First-principles data

We ran r2SCAN+rVV10 on the reaction B-C + NH3 → B-NH2 + H-C of one molecule with one B-C bond in amorphous SiBCN with 8% H (modelled as Si28B24N54C8H10) (at one 1.64 Å bond picked for a low transition state and for a low product, with the attacked B bonded to 1 N and 2 C, and the leaving C to 2 B and 2 Si at angles of 91°, 117° and 121° to the bond, with the molecule beside it, before it reacts) (remark: the glass is a bond-switching model) and found that its Bader charge of the attacked B is 1.93 e, its Bader charge of the leaving C is -2.52 e, its Bader charge of the molecule's N is -1.44 e and its Bader charge of the transferred H is 0.48 e. When the reaction B-O + HF → B-F + H-O of one molecule with one B-O bond in Si₂₈B₆P₄O₇₅ glass (a borophosphosilicate with Si, B and P in the atomic proportions 14:3:2) (at one 1.37 Å bond picked for a low transition state, with the attacked B bonded to 3 O, and the leaving O to 1 B and 1 Si at an angle of 127° to the bond, with the molecule beside it, before it reacts) is calculated with r2SCAN+rVV10 (remark: the glass is a bond-switching model), the Bader charge of the attacked B is 2.43 e, the Bader charge of the leaving O is -1.62 e, the Bader charge of the molecule's F is -0.78 e and the Bader charge of the transferred H is 0.75 e.